DFT results

- Bi$_{2}$SSe$_{2}$ [R3m, No. 160]: HSE06+D3(BJ) theoretical band gap 0.93 eV
- Au$_{3}$AgIn$_{3}$Sb$_{2}$ (gold silver indium antimonide) [I$\bar{4}$m2, No. 119], -2% biaxial strain in the (110) plane: DFT (r2SCAN) a-axis length 4.747 Å, c-axis lattice parameter 19.03 Å, crystallographic density D$_{x}$ 9.976 g/cm^3, mean distance to the closest neighbouring atom 2.810 Å, minimum first-shell distance around Sb 2.832 Å, d$_{max}$ from Sb to its first coordination shell 3.445 Å
- La-In-Ga compound LaInGa [P6$_{3}$/mmc, No. 194]: DFT (PBEsol) atomic volume 24.8 Å³/atom
- C$_{5}$H$_{8}$Cl$_{8}$V$_{2}$O$_{5}$ [P2$_{1}$/c, No. 14]: r²SCAN+D3(BJ) compression modulus 10 GPa